Computed values

formula; case; functional; remark; monolayer thickness (top atom of the uncoated surface to top atom of the molecules, excluding H) [angstrom]
uncoated MgO(100) substrate; ordered monolayer of the amine C18H39N (R-NH2 → RNH2*, R = octadecyl), 3.79 molecules per square nanometre, with 1 in the computational cell; rev-vdW-DF2; this kind of calculation missed its lab check; 16.8
unmodified ZrO2(001) in the monoclinic phase; ordered monolayer of C6H6O (R-OH → RO* + H*, R = phenyl, H* on a surface anion), 3.73 molecules per square nanometre, with 1 in the computational cell; rev-vdW-DF2; this kind of calculation missed its lab check; 4.5
unmodified WO3(001) in the monoclinic phase; ordered monolayer of C6H6O (R-OH → RO* + H*, R = phenyl, H* on a surface anion), 3.69 molecules per square nanometre, with 2 in the computational cell; rev-vdW-DF2; "this kind of calculation missed its lab check; protons moved, so the layer isn't quite the equation's product"; 3.2
bare Rh(111) substrate; ordered monolayer of the alcohol C18H38O (R-OH → RO* + ½ H2, R = octadecyl), 4.02 molecules per square nanometre, with 1 in the computational cell; rev-vdW-DF2; this kind of calculation missed its lab check; 18.0
bare Ag(111) substrate; ordered monolayer of the sulfonic acid C6H6O3S (R-SO3H → RSO3* + ½ H2, R = phenyl), 3.97 molecules per square nanometre, with 2 in the computational cell; rev-vdW-DF2; this kind of calculation missed its lab check; 7.2
bare rutile SnO2(110); ordered monolayer of the sulfonic acid C4H10O3S (R-SO3H → RSO3* + H*, R = butyl, H* on a surface anion), 2.33 molecules per nm², 1 per cell; rev-vdW-DF2; "this kind of calculation missed its lab check; sensitive to the slab's thickness"; 3.0
bare Pt(111) substrate; ordered monolayer of the sulfonic acid C6H6O3S (R-SO3H → RSO3* + ½ H2, R = phenyl), 4.28 molecules per square nanometre, with 2 in the computational cell; rev-vdW-DF2; "this kind of calculation missed its lab check; includes a rearrangement of the surface"; 7.3
bare Ti(0001) substrate; ordered monolayer of the carboxylic acid C9H18O2 (R-COOH → RCOO* + ½ H2, R = octyl), 5.39 molecules per square nanometre, with 2 in the computational cell; rev-vdW-DF2; "this kind of calculation missed its lab check; r2SCAN+rVV10's magnetism here may be an artefact; a carboxylate has bent over, and binds through its carbon too; without spin, though the layer may be magnetic"; 10.8
bare Ta(110) substrate; ordered monolayer of the sulfonic acid C4H10O3S (R-SO3H → RSO3* + ½ H2, R = butyl), 3.72 molecules per square nanometre, with 2 in the computational cell; rev-vdW-DF2; this kind of calculation missed its lab check; 6.1
uncoated RuAl(110) substrate; ordered monolayer of the phosphonic acid C12H27O3P (R-PO(OH)2 → RPO3H* + ½ H2, R = dodecyl), 3.19 molecules per square nanometre, with 2 in the computational cell; rev-vdW-DF2; "this kind of calculation missed its lab check; r2SCAN+rVV10's magnetism here may be an artefact"; 11.6
bare Cu(100) substrate; ordered monolayer of the phosphonic acid C6H2F5O3P (R-PO(OH)2 → RPO3H* + ½ H2, R = pentafluorophenyl), 3.16 molecules per square nanometre, with 2 in the computational cell; rev-vdW-DF2; this kind of calculation missed its lab check; 8.3
bare GaN(10-10); ordered monolayer of the phosphonic acid C18H39O3P (R-PO(OH)2 → RPO3H* + H*, R = octadecyl, H* on a surface anion), 4.06 molecules per nm², 2 per cell; rev-vdW-DF2; "this kind of calculation missed its lab check; protons moved, so the layer isn't quite the equation's product"; 19.2
clean rutile TiO2(110) slab; ordered monolayer of the phosphonic acid C11H25O3P (R-PO(OH)2 → RPO3H* + H*, R = undecyl, H* on a surface anion), 3.49 molecules per square nanometre, with 2 in the computational cell; rev-vdW-DF2; "this kind of calculation missed its lab check; sensitive to the slab's thickness; protons moved, so the layer isn't quite the equation's product"; 10.9
clean rutile GeO2(110) slab; ordered monolayer of the alcohol C18H38O (R-OH → RO* + H*, R = octadecyl, H* on a surface anion), 3.74 molecules per square nanometre, with 2 in the computational cell; rev-vdW-DF2; "this kind of calculation missed its lab check; sensitive to the slab's thickness; protons moved, so the layer isn't quite the equation's product"; 16.4
bare Au(111) substrate; ordered monolayer of the phosphonic acid C6H2F5O3P (R-PO(OH)2 → RPO3H* + ½ H2, R = pentafluorophenyl), 3.43 molecules per square nanometre, with 2 in the computational cell; rev-vdW-DF2; "this kind of calculation missed its lab check; without the herringbone reconstruction"; 8.5
clean wurtzite ZnO(10-10); ordered monolayer of the thiol C6H6S (R-SH → RS* + H*, R = phenyl, H* on a surface anion), 2.98 molecules per square nanometre, with 1 in the computational cell; rev-vdW-DF2; this kind of calculation missed its lab check; 4.4